Simulation summary

We ran r2SCAN+SOC on gamma-Nb4N3 (I4/mmm) and found that its electronic density of states near the Fermi level (within about 0.2 eV) is 0.366 states/eV per atom.

When zinc-blende CdTe (uniaxially strained by -1.6% along [110]) is calculated with MS2, the calculated smallest valence-to-conduction band gap at the same k-point is 0.951 eV. Experimentally, unstrained CdTe (zinc blende, F-43m) has a band gap of 1.5 eV.

We ran r2SCAN+D3(BJ) on AlClBrI (P21/m) (remark: doubtful) and found that its harmonic mean of the directional hole effective masses is 3.835 m₀.

When BaSnTeO6 (P-6c2) is calculated with DFT (PBEsol), the wavenumber of the lowest-lying optical phonon at the Brillouin zone centre (negative if imaginary) is 50.50 cm^-1, the average ε_∞ is 3.528, the zero-frequency electronic refractive index (directional average) is 1.878 and the optical birefringence (extraordinary minus ordinary) is -0.143.

We ran DFT (r2SCAN) on Sr2TlInBrCl5 (P1) and found that its highest phonon frequency at q = 0 for the cell used in the calculation is 228.4 cm^-1 and its mixing enthalpy with respect to R3 Sr2TlInBr6 and R3 Sr2TlInCl6 is 0.346 meV per atom.

When LiSc2NbO6 (R3) ((0001) in-plane biaxial strain of +4.5%) is calculated with MACE-MPA-0 (machine-learned potential), the wavenumber of the lowest-lying optical phonon at the Brillouin zone centre (negative if imaginary) is 136.1 cm^-1.

When ordered PbS0.4Se0.4Te0.2 (R3m) is calculated with HISS, the volume per atom is 28.9 Å^3/atom.

When B2 TiCo ((110) in-plane biaxial strain of +3%) is calculated with DFT (PBEsol), the total magnetic moment per atom is 0.36 μB per atom.